Simulation summary

Task: estimate the DFT-PBEsol result for rhombohedral ordered K0.5Na0.5PbBr3 (#146).
Answer: elastic constant C13 16.62 GPa, elastic constant C33 22.94 GPa, elastic constant C44 7.61 GPa, ν_VRH 0.375, vL (polycrystal) 2.438 km/s and transverse acoustic velocity vT in polycrystalline form 1.089 km/s

Task: estimate the BEEF-vdW result for tetragonal SnScMg2 (#123).
Answer: elastic constant C13 26.81 GPa, elastic constant C33 100.2 GPa, elastic constant C44 46.56 GPa, ν_VRH 0.202, vL (polycrystal) 5.256 km/s and transverse acoustic velocity vT in polycrystalline form 3.211 km/s

Q: What does DFT-PBEsol give for tetragonal GaInZnTe4 (#82)?
A: The elastic constant C13 is 23.75 GPa, the elastic constant C33 is 48.14 GPa, the elastic constant C44 is 24.74 GPa, the ν_VRH is 0.257, the vL (polycrystal) is 3.161 km/s and the transverse acoustic velocity vT in polycrystalline form is 1.808 km/s.

Q: What does DFT-PBEsol give for BeZn4S5 (R3m)?
A: The elastic constant C13 is 48.08 GPa, the elastic constant C33 is 158.2 GPa, the elastic constant C44 is 33.22 GPa, the ν_VRH is 0.301, the vL (polycrystal) is 5.788 km/s and the transverse acoustic velocity vT in polycrystalline form is 3.089 km/s.

Task: estimate the DFT-PBEsol result for rhombohedral CaSrSbI (#160).
Answer: elastic constant C13 16.40 GPa, elastic constant C33 35.62 GPa, elastic constant C44 14.75 GPa, ν_VRH 0.262, vL (polycrystal) 3.228 km/s and transverse acoustic velocity vT in polycrystalline form 1.833 km/s

Q: What does DFT-PBEsol give for rhombohedral Zn2IrSr (#160)?
A: The elastic constant C13 is 22.38 GPa, the elastic constant C33 is 94.22 GPa, the elastic constant C44 is 14.15 GPa, the ν_VRH is 0.332, the vL (polycrystal) is 3.590 km/s and the transverse acoustic velocity vT in polycrystalline form is 1.800 km/s.

Task: estimate the DFT-PBEsol result for tetragonal TlGaOs (#107).
Answer: elastic constant C13 60.42 GPa, elastic constant C33 138.0 GPa, elastic constant C44 58.83 GPa, ν_VRH 0.280, vL (polycrystal) 3.544 km/s and transverse acoustic velocity vT in polycrystalline form 1.959 km/s

Q: What does DFT-r2SCAN give for tetragonal Al8CoFeTi2 (#139)?
A: The elastic constant C13 is 97.80 GPa, the elastic constant C33 is 153.5 GPa, the elastic constant C44 is 132.8 GPa, the largest atomic spin magnetic moment is 1.184 Bohr magnetons, the ν_VRH is 0.268 and the vL (polycrystal) is 7.209 km/s.

Task: estimate the DFT-PBEsol result for tetragonal BeCdZnMgSe4 (#82).
Answer: elastic constant C13 49.29 GPa, elastic constant C33 75.53 GPa, elastic constant C44 33.00 GPa, ν_VRH 0.321, vL (polycrystal) 4.389 km/s and transverse acoustic velocity vT in polycrystalline form 2.253 km/s

Task: estimate the DFT-PBEsol result for tetragonal ordered Mg0.25Hg0.25Zn0.5S (#121).
Answer: elastic constant C13 58.86 GPa, elastic constant C33 93.07 GPa, elastic constant C44 32.81 GPa, ν_VRH 0.343, vL (polycrystal) 4.609 km/s and transverse acoustic velocity vT in polycrystalline form 2.255 km/s

Q: What does DFT-PBEsol give for NbCu2Al (P4mm)?
A: The elastic constant C13 is 139.3 GPa, the elastic constant C33 is 186.8 GPa, the elastic constant C44 is 118.7 GPa, the directionally averaged bare plasma frequency is 5.119 eV, the basal-plane Drude plasma energy ħω_p is 5.346 eV and the c-axis unscreened plasma energy is 4.630 eV.

Task: estimate the DFT-PBEsol result for rhombohedral VAuS2 (#166).
Answer: elastic constant C13 93.07 GPa, elastic constant C33 388.7 GPa, elastic constant C44 32.70 GPa, ν_VRH 0.299, vL (polycrystal) 4.839 km/s and transverse acoustic velocity vT in polycrystalline form 2.591 km/s

Q: What does DFT-PBEsol give for trigonal Al3Ga2InP6 (#156)?
A: The elastic constant C13 is 41.12 GPa, the elastic constant C33 is 172.6 GPa, the elastic constant C44 is 35.08 GPa, the ν_VRH is 0.274, the empirically estimated Vickers hardness is 6.578 GPa and the vL (polycrystal) is 6.404 km/s.

Q: What does DFT-PBEsol give for CsScSTe (R3m)?
A: The elastic constant C13 is 24.27 GPa, the elastic constant C33 is 86.34 GPa, the elastic constant C44 is 25.58 GPa, the ν_VRH is 0.251, the vL (polycrystal) is 3.900 km/s and the transverse acoustic velocity vT in polycrystalline form is 2.249 km/s.

Q: What does rVV10 give for rhombohedral BaGe2I6 (#166)?
A: The elastic constant C13 is 11.42 GPa, the elastic constant C33 is 24.38 GPa, the elastic constant C44 is 7.81 GPa and the ν_VRH is 0.292.

Task: estimate the DFT-HSE06 result for tetragonal Ga2PtV (#123).
Answer: elastic constant C13 141.8 GPa, elastic constant C33 249.0 GPa, elastic constant C44 58.17 GPa, ν_VRH 0.350, vL (polycrystal) 4.825 km/s and transverse acoustic velocity vT in polycrystalline form 2.315 km/s

Q: What does DFT-PBEsol give for LiCu2AsS4 (I-42m)?
A: The elastic constant C13 is 54.50 GPa, the elastic constant C33 is 86.07 GPa, the elastic constant C44 is 35.25 GPa, the ν_VRH is 0.325, the vL (polycrystal) is 5.068 km/s and the transverse acoustic velocity vT in polycrystalline form is 2.582 km/s.

Task: estimate the rVV10 result for In2GeF4 (I4/mmm).
Answer: elastic constant C13 17.79 GPa, elastic constant C33 33.55 GPa, elastic constant C44 15.64 GPa, ν_VRH 0.283, vL (polycrystal) 3.241 km/s and transverse acoustic velocity vT in polycrystalline form 1.783 km/s

Q: What does rVV10 give for rhombohedral Pb2TeBr2 (#166)?
A: The elastic constant C13 is 18.03 GPa, the elastic constant C33 is 27.60 GPa, the elastic constant C44 is 14.05 GPa and the ν_VRH is 0.294.

Task: estimate the DFT-PBEsol result for Zr2Pt2PbSi (R3m).
Answer: elastic constant C13 101.4 GPa, elastic constant C33 242.2 GPa, elastic constant C44 59.35 GPa, ν_VRH 0.315, vL (polycrystal) 4.603 km/s and transverse acoustic velocity vT in polycrystalline form 2.390 km/s

Task: estimate the DFT-PBEsol result for rhombohedral Mg2BaP2O8 (#148).
Answer: elastic constant C13 37.09 GPa, elastic constant C33 69.36 GPa, elastic constant C44 46.52 GPa, ν_VRH 0.212, vL (polycrystal) 5.958 km/s and transverse acoustic velocity vT in polycrystalline form 3.603 km/s

Task: estimate the DFT-PBEsol result for trigonal Hf2CN4 (#164).
Answer: elastic constant C13 117.2 GPa, elastic constant C33 338.0 GPa, elastic constant C44 15.68 GPa, ν_VRH 0.413, vL (polycrystal) 5.153 km/s and transverse acoustic velocity vT in polycrystalline form 1.981 km/s

Task: estimate the DFT-PBEsol result for hexagonal AgYSi (#187).
Answer: elastic constant C13 69.84 GPa, elastic constant C33 87.43 GPa, elastic constant C44 62.95 GPa, directionally averaged bare plasma frequency 4.686 eV, basal-plane Drude plasma energy ħω_p 3.934 eV and c-axis unscreened plasma energy 5.909 eV

Task: estimate the DFT-PBEsol result for tetragonal Cu3Ti (#123).
Answer: elastic constant C13 140.3 GPa, elastic constant C33 160.8 GPa, elastic constant C44 69.64 GPa, highest zone-center phonon frequency of the computed cell 238.8 cm^-1, largest atomic spin magnetic moment 0.474 Bohr magnetons and ν_VRH 0.393